Calculated properties

Crystal & Method & Remark & Result & expt. \\
\hline
CdSe(10$\bar{1}$0) (P6$_{3}$mc) with a RbO(011) (Immm) overlayer & r2SCAN+rVV10 with HSE06 band edges & - & valence-band edge of RbO above that of CdSe 1.14 eV; conduction-band edge of RbO above that of CdSe 3.18 eV & - \\
HfS$_{2}$(0001) (P$\bar{3}$m1) with a GaS(0001) (P6$_{3}$/mmc) overlayer & r2SCAN+rVV10 with HSE06 band edges & - & valence-band edge of GaS above that of HfS$_{2}$ 0.725 eV; conduction-band edge of GaS above that of HfS$_{2}$ 1.16 eV & - \\
LiZnP(110) (F$\bar{4}$3m) with a ZnSiAs$_{2}$(110) (I$\bar{4}$2d) overlayer, lattice match 2 & r2SCAN+rVV10 with HSE06 band edges & - & valence-band edge of ZnSiAs$_{2}$ above that of LiZnP 0.0489 eV; conduction-band edge of ZnSiAs$_{2}$ above that of LiZnP -0.109 eV & - \\
trigonal MgCl2(0001)/cubic Rb2PtCl6(111) heterointerface & r2SCAN+rVV10 with HSE06 band edges & - & valence-band edge of MgCl$_{2}$ above that of Rb$_{2}$PtCl$_{6}$ -1.59 eV; conduction-band edge of MgCl$_{2}$ above that of Rb$_{2}$PtCl$_{6}$ 2.40 eV & - \\
Ca$_{3}$BiN(100) (Pm$\bar{3}$m) with a NaF(100) (Fm$\bar{3}$m) overlayer & r2SCAN+rVV10 with HSE06 band edges & - & valence-band edge of NaF above that of Ca$_{3}$BiN -7.15 eV; conduction-band edge of NaF above that of Ca$_{3}$BiN 0.976 eV & - \\
Ge(110) (Fd$\bar{3}$m) with a MgO$_{2}$H$_{2}$(0001) (P$\bar{3}$m1) overlayer, lattice match 2 & r2SCAN+rVV10 with HSE06 band edges & - & valence-band edge of MgO$_{2}$H$_{2}$ above that of Ge -1.24 eV; conduction-band edge of MgO$_{2}$H$_{2}$ above that of Ge 4.63 eV & - \\
R-3m RbSmS2(0001) on P-3m1 Ge2Sb2Te5(0001) & r2SCAN+rVV10 with HSE06 band edges & 4f levels left out & valence-band edge of RbSmS$_{2}$ above that of Ge$_{2}$Sb$_{2}$Te$_{5}$ 0.197 eV; conduction-band edge of RbSmS$_{2}$ above that of Ge$_{2}$Sb$_{2}$Te$_{5}$ 2.95 eV & - \\
RuP$_{2}$(001) (Pnnm) with an AlN(10$\bar{1}$0) (P6$_{3}$mc) overlayer & r2SCAN+rVV10 with HSE06 band edges & - & valence-band edge of AlN above that of RuP$_{2}$ -2.34 eV; conduction-band edge of AlN above that of RuP$_{2}$ 2.26 eV & - \\
MoS$_{2}$(0001) (R3m) with a GaN(111)A (F$\bar{4}$3m) overlayer & r2SCAN+rVV10 with HSE06 band edges & - & valence-band edge of GaN above that of MoS$_{2}$ -2.02 eV; conduction-band edge of GaN above that of MoS$_{2}$ -0.430 eV & - \\
InOF(011) (Fddd) with a RbBr(100) (Fm$\bar{3}$m) overlayer & r2SCAN+rVV10 with HSE06 band edges & - & valence-band edge of RbBr above that of InOF 0.171 eV; conduction-band edge of RbBr above that of InOF 2.39 eV & - \\
MnTe(0001) (P6$_{3}$/mmc) with a ZnTe(111)B (F$\bar{4}$3m) overlayer & r2SCAN+rVV10 with HSE06 band edges & - & valence-band edge of ZnTe above that of MnTe 0.555 eV; conduction-band edge of ZnTe above that of MnTe 1.52 eV & - \\
Bi$_{2}$S$_{3}$(100) (Pnma) with a CaSnO$_{3}$(100) (Pnma) overlayer & r2SCAN+rVV10 with HSE06 band edges & - & valence-band edge of CaSnO$_{3}$ above that of Bi$_{2}$S$_{3}$ -1.78 eV; conduction-band edge of CaSnO$_{3}$ above that of Bi$_{2}$S$_{3}$ 0.800 eV & - \\
B(01$\bar{1}$2) (R$\bar{3}$m) with a BaTe(100) (Fm$\bar{3}$m) overlayer & r2SCAN+rVV10 with HSE06 band edges & - & valence-band edge of BaTe above that of B -0.905 eV; conduction-band edge of BaTe above that of B -0.914 eV & - \\
Fm-3m SrCl2(111) on Fm-3m Li2O(111) & r2SCAN+rVV10 with HSE06 band edges & - & valence-band edge of SrCl$_{2}$ above that of Li$_{2}$O -2.74 eV; conduction-band edge of SrCl$_{2}$ above that of Li$_{2}$O -2.76 eV & - \\
Si$_{2}$N$_{2}$O(110) (Cmc2$_{1}$) with a MgSiN$_{2}$(010) (Pna2$_{1}$) overlayer & r2SCAN+rVV10 with HSE06 band edges & - & valence-band edge of MgSiN$_{2}$ above that of Si$_{2}$N$_{2}$O 1.23 eV; conduction-band edge of MgSiN$_{2}$ above that of Si$_{2}$N$_{2}$O 0.166 eV & - \\
P42/nmc HgI2(001) on Pmn21 Te2SO7(010) & r2SCAN+rVV10 with HSE06 band edges & - & valence-band edge of HgI$_{2}$ above that of Te$_{2}$SO$_{7}$ 2.86 eV; conduction-band edge of HgI$_{2}$ above that of Te$_{2}$SO$_{7}$ -0.197 eV & - \\
GeO$_{2}$(10$\bar{1}$1) (P3$_{1}$21) with an AlF$_{3}$(10$\bar{1}$4) (R$\bar{3}$c) overlayer, lattice match 3 & r2SCAN+rVV10 with HSE06 band edges & - & valence-band edge of AlF$_{3}$ above that of GeO$_{2}$ -3.03 eV; conduction-band edge of AlF$_{3}$ above that of GeO$_{2}$ 2.28 eV & - \\
SiO$_{2}$(100) (P4$_{1}$2$_{1}$2) with a LiCl(100) (Fm$\bar{3}$m) overlayer, lattice match 2 & r2SCAN+rVV10 with HSE06 band edges & - & valence-band edge of LiCl above that of SiO$_{2}$ 0.916 eV; conduction-band edge of LiCl above that of SiO$_{2}$ 1.25 eV & - \\
Fm-3m RbF(100) on Fd-3m CoAl2O4(100) & r2SCAN+rVV10 with HSE06 band edges & - & valence-band edge of RbF above that of CoAl$_{2}$O$_{4}$ -2.01 eV; conduction-band edge of RbF above that of CoAl$_{2}$O$_{4}$ 0.645 eV & - \\
Ge(100) (Fd$\bar{3}$m) with a MgO(100) (Fm$\bar{3}$m) overlayer, lattice match 3 & r2SCAN+rVV10 with HSE06 band edges & - & valence-band edge of MgO above that of Ge -2.17 eV; conduction-band edge of MgO above that of Ge 3.85 eV & the interface of Ge with MgO: valence band offset 3.68 eV (Ge's edge is the higher, MgO film on n-type Ge(001), XPS core-level), conduction band offset 3.48 eV (MgO's edge is the higher, from measured valence offset and band gaps 7.83 and 0.67 eV, XPS core-level) \\
4H SiC(11$\bar{2}$0) with an YNbO$_{4}$(010) (C2/c) overlayer & r2SCAN+rVV10 with HSE06 band edges & - & valence-band edge of YNbO$_{4}$ above that of SiC -2.71 eV; conduction-band edge of YNbO$_{4}$ above that of SiC -0.671 eV & - \\
orthorhombic Sb2Se3(100)/cubic Cs2PtCl6(110) heterointerface & r2SCAN+rVV10 with HSE06 band edges & - & valence-band edge of Sb$_{2}$Se$_{3}$ above that of Cs$_{2}$PtCl$_{6}$ 2.20 eV; conduction-band edge of Sb$_{2}$Se$_{3}$ above that of Cs$_{2}$PtCl$_{6}$ 0.382 eV & - \\
ZnAs$_{2}$(100) (P2$_{1}$/c) with a LiCl(100) (Fm$\bar{3}$m) overlayer & r2SCAN+rVV10 with HSE06 band edges & - & valence-band edge of LiCl above that of ZnAs$_{2}$ -3.93 eV; conduction-band edge of LiCl above that of ZnAs$_{2}$ 3.08 eV & - \\
Fm-3m SrF2(111) on P21/m ZrS3(001) & r2SCAN+rVV10 with HSE06 band edges & - & valence-band edge of SrF$_{2}$ above that of ZrS$_{3}$ -2.35 eV; conduction-band edge of SrF$_{2}$ above that of ZrS$_{3}$ 4.76 eV & - \\
AlInP$_{2}$(112) (P$\bar{4}$m2) [zincblende (110)] with a ZnF$_{2}$(100) (P4$_{2}$/mnm) overlayer & r2SCAN+rVV10 with HSE06 band edges & - & valence-band edge of ZnF$_{2}$ above that of AlInP$_{2}$ -4.73 eV; conduction-band edge of ZnF$_{2}$ above that of AlInP$_{2}$ -0.766 eV & - \\
Sb$_{2}$Se$_{3}$(101) (Pnma) with a CaS(100) (Fm$\bar{3}$m) overlayer, lattice match 2 & r2SCAN+rVV10 with HSE06 band edges & - & valence-band edge of CaS above that of Sb$_{2}$Se$_{3}$ -0.0579 eV; conduction-band edge of CaS above that of Sb$_{2}$Se$_{3}$ 2.00 eV & - \\
CdP$_{2}$(100) (Pna2$_{1}$) with a GeO$_{2}$(100) (P4$_{2}$/mnm) overlayer & r2SCAN+rVV10 with HSE06 band edges & - & valence-band edge of GeO$_{2}$ above that of CdP$_{2}$ -4.22 eV; conduction-band edge of GeO$_{2}$ above that of CdP$_{2}$ -2.59 eV & - \\
CaPtF$_{6}$(01$\bar{1}$2) (R$\bar{3}$) with a K$_{2}$SiF$_{6}$(111) (Fm$\bar{3}$m) overlayer & r2SCAN+rVV10 with HSE06 band edges & - & valence-band edge of K$_{2}$SiF$_{6}$ above that of CaPtF$_{6}$ -1.70 eV; conduction-band edge of K$_{2}$SiF$_{6}$ above that of CaPtF$_{6}$ 3.86 eV & - \\
Ge$_{3}$N$_{4}$(10$\bar{1}$0) (P31c) with a NaBr(110) (Fm$\bar{3}$m) overlayer & r2SCAN+rVV10 with HSE06 band edges & - & valence-band edge of NaBr above that of Ge$_{3}$N$_{4}$ -0.727 eV; conduction-band edge of NaBr above that of Ge$_{3}$N$_{4}$ 0.788 eV & - \\
ZrMo$_{2}$O$_{8}$(001) (C2/c) with a Sr$_{2}$Ta$_{2}$O$_{7}$(010) (Cmcm) overlayer & r2SCAN+rVV10 with HSE06 band edges & - & valence-band edge of Sr$_{2}$Ta$_{2}$O$_{7}$ above that of ZrMo$_{2}$O$_{8}$ 0.606 eV; conduction-band edge of Sr$_{2}$Ta$_{2}$O$_{7}$ above that of ZrMo$_{2}$O$_{8}$ 0.633 eV & - \\
P42/mnm SnO2(100) on P21 Te2O5(100), fit 2 & r2SCAN+rVV10 with HSE06 band edges & - & valence-band edge of SnO$_{2}$ above that of Te$_{2}$O$_{5}$ -0.138 eV; conduction-band edge of SnO$_{2}$ above that of Te$_{2}$O$_{5}$ -0.620 eV & - \\
CoAl$_{2}$O$_{4}$(100) (Fd$\bar{3}$m) with a Co$_{3}$O$_{4}$(100) (Fd$\bar{3}$m) overlayer & r2SCAN+rVV10 with HSE06 band edges & - & valence-band edge of Co$_{3}$O$_{4}$ above that of CoAl$_{2}$O$_{4}$ 0.159 eV; conduction-band edge of Co$_{3}$O$_{4}$ above that of CoAl$_{2}$O$_{4}$ -1.73 eV & - \\